| formula | space group | case | theory | remark | result |
|---|---|---|---|---|---|
| wurtzite ZnO | No. 186 | phosphorus atom occupying an oxygen lattice site (PO), spin magnetic moments of 0 and 1 μB in charge states +7 and +6, respectively | r2SCAN | it has rearranged away from the named sites; the same atoms are lower as another defect; an unsure charge correction; one charge would lose its carrier to a band; this method missed its lab check | (7+/6+) CTL above the VBM -0.62 eV; (7+/6+) CTL below the CBM 1.87 eV |
| hydroxylated (111)-oriented slab of bixbyite Y₂O₃ with 3.1 bridged OH groups per nm² | - | surface O atom (bonded to 3 Y, and to Al of the adsorbate; 0.3 Å below the adsorbate-free surface's top heavy atom) beside the adsorbed product of the step O-H* + AlMe3 → O-AlMe2* + CH4, coverage 0.52 × 10¹⁴ cm⁻² | PBEsol ΔSCF on r2SCAN+rVV10 geometries | its lab check passed, but had no case like this; the product may have lower forms | O 1s BE (vs. E_vac of the adsorbate-free surface, one-point calibration to experiment) 533.82 eV; O 1s core-level shift with respect to the substrate line 0.68 eV |
| bare Cu(110) | - | ordered monolayer of the carboxylic acid C5H10O2 (R-COOH → RCOO* + ½ H2, R = butyl), 5.58 molecules per nm², 1 per cell | r2SCAN+rVV10 on rev-vdW-DF2 geometries | not checked against measurements | substrate workfunction (WF) before SAM deposition 4.55 eV |
| a free-standing (001) film of 6 cation layers cut from antipolar orthorhombic (Pbca) ZrO2 | - | indexed on a 10.1 × 5.3 × 5.1 Å cell, bare, doped with 2 Y for Zr and 1 O vacancy per 53 Å² cell, dopants in the middle layers | r2SCAN on r2SCAN+rVV10 geometries | not checked against measurements; the doped film is only metastable; includes a rearrangement of a face | E_sol (from bixbyite Y₂O₃, releasing m-ZrO₂) 0.282 eV per Y; absolute difference in vacuum-level step between the doped and undoped films 0.42 eV |
| loss of one H atom from adsorbed H₂O₂ to the Rh(111) surface, leaving OOH* and H*, at a CH₂CHCH₂ precoverage of 3.0 per nm² | - | in-plane cell area 1.01 nm² | r2SCAN+rVV10//rev-vdW-DF2 | the same calculation in rev-vdW-DF2 missed its lab check on clean surfaces' barriers; the slab's lower magnetic state isn't used; a reactant or product has no intact minimum; the clean surface's value is doubtful | difference in gas-referenced transition-state energy between the covered and clean surfaces (covered − clean) 0.13 eV |
| amorphous indium gallium zinc oxide with an atomic ratio of In:Ga:Zn = 2:3:1 | - | Zn atom (bonded to 4 O; 3.45 Å from the defect) at an O vacancy (charge 0; the missing O was bonded to 2 Ga and 1 Zn; nearest metals Ga at 1.6 Å, Ga at 1.7 Å, Zn at 2.7 Å, Ga at 3.4 Å and Zn at 3.5 Å) | LAK on r2SCAN geometries | such values missed their lab check; a learned potential made the glass; the sign means little, as η is near 1 | QCC C_Q for Zn-67 13.0 MHz |
| the gas-phase protolysis SiF4 + HBr → SiBrF3 + HF | - | - | PW6B95-D3(BJ)//ωB97X-D3(BJ) | the same calculation in ωB97M-V missed its lab check on activation energies | H(TS) − H(separated reactants) at 298 K on the singlet (S = 0) surface 157.7 kJ/mol |
| cubic Al2 Pt1 | No. 225 | self-supporting film (orientation (110), thickness 0.83 nm), 4-atomic-layer film with current flowing along [001] at 300 K | RPBE on rescaled r2SCAN geometries | not checked against measurements | width-normalised ballistic conductance for a chemical potential shift of -0.2 eV 6.93 G₀/nm; width-normalised ballistic conductance for a chemical potential shift of -0.1 eV 7.19 G₀/nm; width-normalised ballistic conductance for a chemical potential shift of +0.1 eV 6.11 G₀/nm; width-normalised ballistic conductance for a chemical potential shift of +0.2 eV 7.06 G₀/nm |
| amorphous SnO2 | - | reaction Sn-O + HBr → Sn-Br + H-O of one molecule with one Sn-O bond, at one 2.17 Å bond picked as typical, with the attacked Sn bonded to 6 O, and the leaving O to 3 Sn at angles of 101° and 106° to the bond | PBE0-D3(BJ) on r2SCAN+rVV10 geometries | a learned potential made the glass; the molecule falls apart with no barrier | calculated cell bandgap at the Γ point after the reaction 2.84 eV |
| reaction Ta(NH3)Cp(CO)3* → Ta(NH3)Cp(CO)2* + CO* on N-terminated ε-TaN(10-11) | - | - | harmonic transition-state theory on rev-vdW-DF2 | this method missed its lab check on barriers; a bond is so stretched that an adsorbate may be little more than its pieces; a pose with a barely broken bond is lower; the barrier may be too low, as DFT didn't follow the whole path | common logarithm of the rate constant of the back reaction in s⁻¹ per site, at 300 °C and unit coverages -0.1 |
| amorphous In-Zn-O with In:Zn = 1:5 | - | O atom (bonded to 2 In and 2 Zn; 3.26 Å from the defect) at interstitial H (charge -1; as a hydroxyl; nearest metals Zn at 2.4 Å, Zn at 2.6 Å, Zn at 2.7 Å, Zn at 2.9 Å and Zn at 3.0 Å) | HSE06 on r2SCAN geometries | such values missed their lab check; a learned potential made the glass; it may ionize in a larger cell; metals trap two of the electrons, and in HSE06 such forms are almost never as stable as charge +1 | ¹⁷O NMR quadrupolar coupling parameter C_Q 2.57 MHz |
| gaseous W(CO)5(py) | - | name: pentacarbonyl(pyridine)tungsten | binary-encounter-Bethe (BEB) theory on G0W0 levels//ωB97X-D3(BJ) | not checked against measurements | σ_max (total electron-impact ionization) 35.2 Å²; electron impact energy at maximum σ_ion 80 eV |